Formula & Space group & Case & Theory & Remark & Result \\
\hline
the reaction CH3N* → CH2N* + H* on Si-terminated IrSi(011) (axes b < a < c) & - & - & harmonic transition-state theory on RPBE//rev-vdW-DF2 & - & log10 of the forward rate constant in s⁻¹ (200 °C) 9.8; log10 of the forward rate constant in s⁻¹ (300 °C) 10.3; log10 of the forward rate constant in s⁻¹ (400 °C) 10.7; log10 of the backward rate constant in s⁻¹ (300 °C, per site at unit coverages) 5.3 \\
C14 MoBe2 & - & r2SCAN lattice parameters and atomic positions & DFT-PBEsol & - & product ρλ of resistivity and mean free path (constant mean free path, along a) 17.9 ×10⁻¹⁶ Ω m²; product ρλ of resistivity and mean free path (constant mean free path, along c) 11.0 ×10⁻¹⁶ Ω m²; product ρλ of resistivity and mean free path (constant mean free path, from the conductivity's mean over directions) 14.8 ×10⁻¹⁶ Ω m² \\
gaseous SbBr3 & - & name: antimony tribromide & binary-encounter-Bethe (BEB) theory on Hartree-Fock orbitals with an ωB97M-V threshold & not checked against measurements & total electron-impact ionization cross section at 10 eV 0.0102 Å²; total electron-impact ionization cross section at 12 eV 0.624 Å²; total electron-impact ionization cross section at 15 eV 3.26 Å²; total electron-impact ionization cross section at 20 eV 7.46 Å²; total electron-impact ionization cross section at 30 eV 12.3 Å²; total electron-impact ionization cross section at 50 eV 15.5 Å² \\
fluorinated hexagonal La2O3(0001), with 15.0 F per nm² & - & surface F atom (bonded to 2 La; 0.1 Å below the surface's top heavy atom; one of 3 alike) & r2SCAN on r2SCAN+rVV10 geometries & one of several forms of this termination; the surface is metastable, as it has a lower form & Bader charge of F (ground state) -0.78 e; range of the initial-state F 1s shifts over the like atoms (highest less lowest) 0.37 eV \\
bare W(110) & - & reaction C4H11OSi* → CH3* + C3H8OSi* at a full inhibitor layer of methoxytrimethylsilane (bound by SiMe3(OMe) → SiC4H11O* + ½ H2; 2.7 per nm²), 1.48 nm² cell & rev-vdW-DF2//r2SCAN+rVV10 & r2SCAN+rVV10 missed its lab check on layers' densities and losses; a product that is written as adsorbed lies loose; other bonds change too; some of the layer's molecules broke further as it was packed; the products may lie far above their lowest places & reaction energy (to the adsorbed products) 0.42 eV \\
gaseous GaMe(SMe) & - & name: (methanethiolato)(methyl)gallium & ωB97X-D3(BJ) & - & zero-point energy 2.033 eV \\
H-passivated Si(100)-2×1 with each dimer atom bonded to one H & - & reaction Si-H* + HfCp(OMe)3 → Si-Hf(C5H5)(OMe)2* + MeOH (HfCp(OMe)3 = (cyclopentadienyl)trimethoxohafnium), cell footprint 1.18 nm², gas pressure set to 10 Pa & transition-state theory on HSE06-D3(BJ)//r2SCAN+rVV10 & r2SCAN+rVV10 missed its lab check on sticking probabilities; with estimated vibrations & log10 of the net rate per site in s⁻¹, ignoring competing reactions (150 °C) -9.4; log10 of the net rate per site in s⁻¹, ignoring competing reactions (250 °C) -8.4; log10 of the net rate per site in s⁻¹, ignoring competing reactions (350 °C) -7.7; log10 of the net rate per site in s⁻¹, ignoring competing reactions (450 °C) -7.2 \\
rock-salt MgO with 6 Be for Mg in 16 formula units & - & one quasi-random cell, stress-free & DFT-PBEsol & not checked against measurements; the rock-salt cell is probably only metastable; the rock-salt cell is far from its ideal form & energy relative to 0.625 rock-salt MgO + 0.375 wurtzite BeO 396.8 meV per formula unit \\
Cl-adsorbed Mo(100) (θ = 15.2 Cl/nm², initially adsorbate-free surface) & - & simulation cell with a 0.79 nm² cross-section parallel to the surface & r2SCAN+rVV10 & a rebuilt layer, which a real surface needn't reach; from a provisional projection; r2SCAN+rVV10's magnetism here may be an artefact & mean Cl-Mo ICOHP (added Cl bonded to 4 Mo) -1.59 eV; mean Cl-Mo bond order ICOBI (added Cl bonded to 4 Mo) 0.23 \\
gas-phase reaction Fe(C6H6)(chd) → Fe(chd) + C6H6 & - & chd: 1,3-cyclohexadiene & CCSD(T)//PBE0-D3(BJ) & not checked against measurements; a large T1 diagnostic; the program warned about an electronic state & bond dissociation enthalpy at 298 K 324.0 kJ/mol \\
reaction SiBr* → Br* + Si* on Mo/Si-terminated tetragonal MoSi2(110) & - & - & harmonic transition-state theory on rev-vdW-DF2 & this method missed its lab check on barriers & log10 of the forward rate constant in s⁻¹ (200 °C) 12.0; log10 of the forward rate constant in s⁻¹ (300 °C) 12.1; log10 of the forward rate constant in s⁻¹ (400 °C) 12.1; log10 of the backward rate constant in s⁻¹ (300 °C, per site at unit coverages) 8.3 \\
CsCl-type RuAl & - & (001) single crystal, transport along [100], fully diffuse surface scattering (p = 0) & r2SCAN + a Boltzmann size-effect model & not checked against measurements; its bulk resistivity comes from a calculation that missed its lab check & square-wire resistivity at 295 K (5 nm wide) 14.3 μΩ cm; square-wire resistivity at 295 K (10 nm wide) 10.4 μΩ cm; square-wire resistivity at 295 K (20 nm wide) 8.49 μΩ cm \\
gaseous [MoCl4]2 & - & - & PBE0-D3(BJ) & a ground state's spin is unsure & shortest Mo-Cl distance (centre to ligand) 2.228 Å; longest Mo-Cl distance (centre to ligand) 2.628 Å; intrinsic atomic orbital charge on the central Mo 1.10 e; Bader charge on the central Mo 1.88 e; distance between the two central atoms 3.786 Å \\
cubic HfO2 (111) slab model (space group P-43m, 5 cation layers, no substrate) & - & at -1.5% biaxial strain, bare, held to its symmetry & r2SCAN+rVV10 & not checked against measurements & energy of the equally strained crystal that it was cut from relative to the bulk monoclinic (P21/c) phase without strain 164.4 meV per cation \\
gas-phase ion-pair formation e⁻ + TiMeF3 → TiF3⁻ + CH3⁺ + e⁻ & - & - & B2GP-PLYP-D3(BJ)//ωB97X-D3(BJ) & not checked against measurements & thermochemical threshold energy at 0 K 11.29 eV \\
low-density amorphous InGaZnO4 (5.24 g/cm³) & - & In atom (bonded to 5 O; 3.81 Å from the defect) at an O vacancy holding one H (charge +1; as H on metal; the missing O was bonded to 2 Ga and 1 Zn; nearest metals Ga at 1.7 Å, Zn at 1.8 Å, Ga at 2.8 Å, Zn at 3.4 Å and Ga at 3.7 Å) & DFT-r2SCAN & such values missed their lab check, which had only other elements; a learned potential made the glass; the structure isn't a minimum in HSE06; includes a lasting rearrangement of the glass & quadrupole coupling C_Q of ¹¹⁵In 156 MHz; field-gradient asymmetry η 0.34 \\
antipolar orthorhombic (Pbca) ZrO2 with Y on 6.25% of the cation sites, Ce on 3.12% of the cation sites and compensating vacancies on 1.56% of the O sites & - & stress-free, one quasi-random Zr29Y2CeO63 cell & HSE06 on r2SCAN+rVV10 geometries & not checked against measurements & theoretical band gap (counting any defect levels) 3.91 eV \\
gaseous CoOCl⁺ & - & quartet, cation of: chlorooxocobalt & ωB97M-V//ωB97X-D3(BJ) & the doublet is spin-contaminated, so the true gap may differ much; a ground state's spin is unsure & electronic energy of the doublet relative to the quartet 0.29 eV \\
bare TiN(100) against amorphous SiO2 terminated by 4.1 OH per nm² & - & initial uptake of WCl5 after the inhibitor aniline (100 Pa; a full layer wherever it stays), precursor pressure of 10 Pa & transition-state theory on rev-vdW-DF2//r2SCAN+rVV10 (no better than guessing on published processes) & this method missed its lab check on sticking probabilities; first steps on ideal surfaces, not a film's selectivity; one patch of a glass that a learned potential made; the limits are for a further step that takes 1 s or no time; the slab has a lower form; this approach missed its lab check on selectivity; uptake on TiN(100) is rough & lower limit of log10 of the uptake rate on TiN(100) over that on SiO2 (250 °C) -18.0; lower limit of log10 of the uptake rate on TiN(100) over that on SiO2 (400 °C) -17.2; lower limit of log10 of the uptake rate on TiN(100) over that on SiO2 (550 °C) -16.8; upper limit of log10 of the uptake rate on TiN(100) over that on SiO2 (250 °C) 1.3; upper limit of log10 of the uptake rate on TiN(100) over that on SiO2 (400 °C) 2.0; upper limit of log10 of the uptake rate on TiN(100) over that on SiO2 (550 °C) 2.2 \\
gas-phase dissociative ionization e⁻ + CuCp(N2) → CuCp⁺ + N2 + 2 e⁻ & - & - & r2SCAN-D4//ωB97X-D3(BJ) & not checked against measurements & thermochemical threshold energy at 0 K 8.95 eV \\
a-Al2O3 slab with 7.2 surface OH per nm² & - & reaction O-H* + MoO2Cl2 → O-MoO2Cl* + HCl at a full inhibitor layer of dichlorodimethylsilane (bound by SiMe2Cl2 + H* → SiC2H6Cl* + HCl; 3.6 per nm²), cell footprint 1.11 nm² & ωB97M-V//r2SCAN+rVV10 & not checked against measurements; one patch of a glass that a learned potential made; the slab has a lower form & transition-state energy (relative to the separated reactants) 1.76 eV; activation barrier (from the adsorbed state) 2.24 eV; reaction energy (from the separated reactants to the adsorbed products) 1.39 eV; reaction energy (from the separated reactants to the separated products) 0.69 eV \\
rutile TiO2 & P42/mnm & magnesium dopant on a titanium site, charge -2, atom: Ti with 6 O at 1.88 to 2.00 Å, 2.9 Å from the defect & r2SCAN ΔSCF & such values missed their lab check, which had only other elements & core-level Ti 2p binding-energy shift (relative to the perfect crystal) -0.16 eV; initial-state part of the Ti 2p shift (relative to the perfect crystal) -0.21 eV; final-state (screening) part of the Ti 2p shift (relative to the perfect crystal) 0.05 eV \\
gaseous MoCl2(NMe2)⁺ & - & triplet, cation of: dichloro(dimethylamido)molybdenum & r2SCAN-D4//ωB97X-D3(BJ) & the singlet is spin-contaminated, so the true gap is probably about twice this & electronic energy of the singlet relative to the triplet 0.24 eV \\
gas-phase reaction In(CF3)Cl2 → InCl2 + CF3 & - & - & a collision-limit estimate on r2SCAN-D4//PBE0-D3(BJ) & not checked against measurements & log10 of an upper bound on the high-pressure rate constant in s⁻¹ (200 °C) -4.4; log10 of an upper bound on the high-pressure rate constant in s⁻¹ (300 °C) -0.5; log10 of an upper bound on the high-pressure rate constant in s⁻¹ (400 °C) 2.3 \\
isolated neutral Ag–Re atom pair & - & lowest-energy electronic solution found, interaction potential in units of the bare nucleus–nucleus Coulomb energy & scalar-relativistic r2SCAN & not checked against measurements & screening function (0.9 Å apart) 0.00737; screening function (1 Å apart) 0.00501 \\
the intermediate in the aqueous cleavage of the Si-H bond of SiH(SiH3)2-H (a cluster model of silicon) by F⁻ & - & 2 further explicit waters, etchant at 1 mol/L, associative path; at this point: adduct & B3LYP-D4/C-PCM & - & Si-H distance (bond to the leaving group) 1.569 Å; Si-F distance (new bond) 1.931 Å; angle between the new bond and the bond to the leaving group 178 degrees \\
gas-phase dissociative ionization e⁻ + SiHMe(OEt)2 → SiH(OEt)2 + CH3⁺ + 2 e⁻ & - & - & r2SCAN-D4//ωB97X-D3(BJ) & not checked against measurements & thermochemical threshold energy at 0 K 13.86 eV \\
an isolated pair of neutral Re and Bi atoms & - & lowest electronic state found, spin-unrestricted & scalar-relativistic Hartree-Fock & unlike r2SCAN's & net number of unpaired spins (2.2 Å apart) 4; net number of unpaired spins (2.4 Å apart) 4 \\
gas-phase ion-pair formation e⁻ + SnCl4(SMe2) → SnCl4⁻ + Me2S⁺ + e⁻ & - & - & r2SCAN-D4//ωB97X-D3(BJ) & not checked against measurements & thermochemical threshold energy at 0 K 6.35 eV \\
interfacial N in the Rh(111)/Ta-TaN(0001) coincidence interface (Ta-terminated TaN, WC structure type) & - & area per solute 1.00 nm², supercell with 16:13 surface cells, rotation angle 13.9°, in-plane strains in TaN of 1.5% and 1.5% & DFT-r2SCAN & not checked against measurements; an idealized interface, with no sites tried inside the TaN; the host has moments that may be an artifact; the conductor would break within itself first & free-surface segregation energy from an interstitial site in bulk Rh (negative if bound) (solute on the TaN fracture surface) -4.68 eV \\
CH3CH2CHC/C49-TiSi2(021) (Si-terminated, a < c < b) & - & - & rev-vdW-DF2 & - & shortest bond from adsorbate C to surface Si 1.84 Å; shortest bond from adsorbate C to surface Ti 2.27 Å; longest C-C bond length within the adsorbate 1.53 Å \\
AlN (wurtzite), Ga content 33.3% of cation sites & - & zero stress, one Al32Ga16N48 special quasirandom structure (SQS), single-domain & r2SCAN+rVV10 & this method missed its lab check & piezoelectric constant d33 3.9 pm/V; piezoelectric constant d31 -1.8 pm/V; piezoelectric constant d15 -3.0 pm/V; piezoelectric constant d33,f of a clamped film (along c) 2.99 pm/V \\